DFT results

r2SCAN on HSE06 geometries gives the (C_O + Cu_i) complex in m-HfO2 (charge 0, spin 1/2, on the O site with 4 Hf at a mean 2.20 Å, about C1 symmetry, nucleus: Cu with 1 C at 1.87 Å, 2 O at 1.91 to 1.98 Å and 3 Hf at 2.59 to 2.72 Å, part of the defect, 1.87 Å from the atom with the most spin) (remark: transition-metal guests' couplings missed their lab check; much of the isotropic part may be the PAW potential's error; the orbital term is left out, and may be large) an isotropic hyperfine coupling constant a_iso for ⁶³Cu of -119 MHz.

r2SCAN+rVV10//rev-vdW-DF2 gives the reaction Cu(acac)2* → Cu(CH3C(O)CHC(CH2)O)(acac)* + H* on Al-terminated θ-CuAl2(001) (acac: acetylacetonate) (remark: this method puts whole depositions too far uphill; the surface itself rearranges; a bond is so stretched that an adsorbate may be little more than its pieces) a reaction energy E_rxn, non-interacting separate adsorbates of -0.35 eV.

PBEsol on HSE06 geometries gives the (Mg_Zr + Ti_Zr) complex in monoclinic ZrO2 [P21/c] (charge -1, spin 1/2, about C1 symmetry, nucleus: Zr with 7 O at 2.03 to 2.26 Å, 2.21 Å from the atom with the most spin) (remark: this charge is never the stable one; the isotropic part is numerically unsure by about 3 MHz; the isotropic part lacks core polarization) a ⁹¹Zr Fermi contact term A_iso of 8.34 MHz.

ωB97M-V//r2SCAN+rVV10 predicts that the etch step (*O)SiF3 + CF3(g) → *OCF3 + SiF3(g) (CF3• breaking the last Si-O back bond, from the O side; once the site has reacted with 2 HF) on amorphous SiO2 (4.1 F nm⁻²) (at a site where one Si atom starts bonded to F at 1.56, F at 1.57, F at 1.57, O at 1.60 Å, 1.45 nm² cell) (remark: not checked against measurements; one patch of a glass that a learned potential made; one site of one small amorphous model; the surface is metastable, as it has a lower form) has a ΔE_ads before reaction (negative if bound) of -0.25 eV and a reaction energy from the separated reactants to the separated products of 1.34 eV.

HSE06 (partly with r2SCAN force constants) + T-matrix and Boltzmann transport predicts that Br_C in beta-SiC (charge +1, no free-carrier scattering) (remark: the same calculation in r2SCAN missed its lab check on dopants that give free carriers; the defect's scattering is probably a little low; may not be converged in the phonon mesh; rough, as it's largely extrapolated to long waves; from a small supercell, whose images affect the defect strongly) has a lattice thermal conductivity (LTC) with 1 × 10^21 defects/cm^3 at T = 300 K of 75.6 W/(m·K).

r2SCAN on HSE06 geometries predicts that the (C_O + N_O) complex in HfZrO4 [Pc] (polar orthorhombic phase, Hf and Zr in alternate (001) planes, charge 0, spin 1/2, on the O site with 2 Hf and 2 Zr at a mean 2.19 Å and the O site with 2 Hf and 2 Zr at a mean 2.19 Å, about C1 symmetry, nucleus: Hf with 6 O at 2.03 to 2.39 Å and 1 C at 2.60 Å, 2.6 Å from the atom with the most spin) (remark: the isotropic part lacks core polarization) has an A_iso(¹⁷⁷Hf) of 30.8 MHz and an axial part (A∥ − A_iso)/2 of the ¹⁷⁷Hf hyperfine tensor of 5.87 MHz.

rev-vdW-DF2 with spin-orbit coupling gives a bilayer of α-In2Se3-type In2Te3 (fourfold side up) on α-In2Se3-type In2Te3 (fourfold side down) in AbBcA CaBbC stacking (sites lettered from the bottom, anions in capitals) (remark: not checked against measurements; a layer's own planes slip at some shifts, so it may keep its form only by symmetry) a calculated band-gap energy of 0.25 eV.

HSE06 on r2SCAN geometries predicts that a Zn atom (bonded to 5 O at 1.97 to 2.46 Å) in amorphous 2:1:2 indium-gallium-zinc oxide (defect-free, quenched sample 7) (remark: such values missed their lab check; a learned potential made the glass) has a C_Q(⁶⁷Zn) of -19.8 MHz.

r2SCAN+rVV10 gives a shorted metal-ferroelectric-metal structure of Pca2_1 Hf0.5Zr0.5O2(001) with W(110) as top and bottom electrodes (8 cation planes thick, ordered alloy, bcc W strained to fit the film, abrupt single-domain model, polarization counted from cubic fluorite, with Sr in place of all the outermost cations and 1 O removed for each outermost cation at its top interface, polarized away from the top interface) (remark: not checked against measurements) a ratio of the out-of-plane polarization in the middle of the film to that of the bulk of 115 %.

HSE06 on r2SCAN geometries predicts that an O atom (bonded to 2 In and 2 Zn; 2.41 Å from the defect) at interstitial H (charge -1; as a hydroxyl; nearest metals Zn at 2.4 Å, Zn at 2.7 Å, In at 2.7 Å, In at 2.9 Å and In at 2.9 Å) in amorphous In-Ga-Zn oxide (In:Ga:Zn = 3:1:1) (remark: such values missed their lab check; a learned potential made the glass; metals trap two of the electrons, and in HSE06 such forms are almost never as stable as charge +1; includes a lasting rearrangement of the glass) has a ¹⁷O quadrupole coupling constant (C_Q) of 2.71 MHz.

LAK on r2SCAN geometries gives an O atom (bonded to 1 In and 2 Ga; 2.99 Å from the defect) at an O vacancy holding one H (charge -1; as H on metal; the missing O was bonded to 1 In and 2 Ga; nearest metals Ga at 1.5 Å, In at 1.6 Å, Ga at 2.3 Å, Ga at 3.3 Å and In at 3.4 Å) in amorphous indium gallium oxide with an atomic In:Ga ratio of 1:2 (remark: such values missed their lab check; a learned potential made the glass; metals trap two of the electrons, and in HSE06 such forms are almost never as stable as charge +1) a ¹⁷O quadrupole coupling constant (C_Q) of -4.26 MHz.

rev-vdW-DF2 predicts that an ordered monolayer of the sulfonic acid C12H26O3S (R-SO3H → RSO3* + ½ H2, R = dodecyl) on clean iridium (111) surface (5.24 molecules per nm², 1 per cell) (remark: this kind of calculation missed its lab check; such tilts were far too large) has an inclination of the molecular tails to the surface normal of 25 degrees.